Simulation summary

We ran DD-PBE0 on tetragonal Al<sub>3</sub>As<sub>2</sub>Sb (I-4m2, tetragonal) (+1.5% (110) biaxial strain) and found that its theoretical band gap E<sub>g</sub> is 1.5 eV. We ran DFT-HSE06 on monoclinic La<sub>3</sub>Y<sub>3</sub>Bi<sub>3</sub>Te<sub>2</sub>Se (Cm, monoclinic) (at a pressure of 3 GPa) and found that its N(E) within ~0.4 eV of E<sub>F</sub> is 0.373 states/eV per atom. When cubic strontium aluminum niobate (Fm-3m, cubic) ((001) biaxial strain, ε<sub>∥</sub> = +2%, ε<sub>⊥</sub> = 0) is calculated with DFT-r2SCAN, the energy relative to the unstrained structure is 11.46 meV per atom and the avg. in-plane stress (+ = tension) is 7.754 GPa. We ran DFT-PBEsol on tetragonal TaTi<sub>2</sub>Al<sub>4</sub> (I4/mmm, tetragonal) and found that its N(E) within ~0.2 eV of E<sub>F</sub> is 0.538 states/eV per atom, its Voigt–Reuss–Hill shear modulus is 79.15 GPa, its Young's modulus E in the Hill approximation is 197.4 GPa, its single-crystal elastic constant C11 is 218.3 GPa, its single-crystal elastic constant C12 is 123.8 GPa and its single-crystal elastic constant C13 is 73.00 GPa. When tetragonal Zn<sub>2</sub>SSe (I-42d, tetragonal) (-0.5% (110) biaxial strain) is calculated with DFT-PBEsol (remark: without LO-TO splitting), the highest optical phonon frequency at Γ is 318 cm-1. When tetragonal ScTaTi<sub>2</sub>P<sub>2</sub> (I4mm, tetragonal) is calculated with DFT-PBEsol, the bulk modulus is 165 GPa. We ran DFT-HSE06 on SrCaIn4O8 (F-43m) (on the lattice of SrCaSc4O8) and found that its theoretical band gap E<sub>g</sub> is 3.8 eV. When monoclinic HfTiGe<sub>2</sub>O<sub>8</sub> (Cm, monoclinic) is calculated with DFT-PBEsol (remark: without LO-TO splitting), the highest optical phonon frequency at Γ is 815 cm-1. We ran DFT-HSE06 on triclinic KYIn<sub>2</sub>I<sub>2</sub>Cl<sub>4</sub> (P1, triclinic) and found that its V/N is 39 Å3/atom. When tetragonal RbIn<sub>4</sub> (I4/mmm, tetragonal) is calculated with DFT-r2SCAN, the theoretical band gap E<sub>g</sub> is 0.0 eV. When W2Mo2Si7Ge (I4mm) is calculated with DFT-r2SCAN, the theoretical band gap E<sub>g</sub> is 0.0 eV. When rhombohedral LaCoH<sub>6</sub> (R-3m, rhombohedral) is calculated with DFT-r2SCAN (remark: without LO-TO splitting), the highest optical phonon frequency at Γ is 1976 cm-1. When trigonal Cd<sub>4</sub>Zn<sub>2</sub>Se<sub>5</sub>Te (P3m1, trigonal) is calculated with DFT-PBEsol, the bulk modulus is 52 GPa. We ran WC on hexagonal BaPdP (P6<sub>3</sub>/mmc, hexagonal) and found that its theoretical band gap E<sub>g</sub> is 0.0 eV. When MoCo2Au2 (P-3m1) is calculated with DFT-r2SCAN, the V/N is 15 Å3/atom. When Ti3GeN4O2 (P1) is calculated with DFT-PBEsol (remark: doubtful), the effective mass of electrons is 2.38 mₑ.